According to r2SCAN, Mg2CuAg [P4/mmm, #123] has a mean Bader basin volume (Mg) of 6.1 Å³, a mean Bader basin volume (Cu) of 25.3 Å³ and a mean Bader basin volume (Ag) of 29.2 Å³.
At the r2SCAN+rVV10 level, Ge(IO3)4 [P-1, #2] shows a mean Bader basin volume (Ge) of 6.0 Å³, a mean Bader basin volume (I) of 15.7 Å³ and a mean Bader basin volume (O) of 14.6 Å³.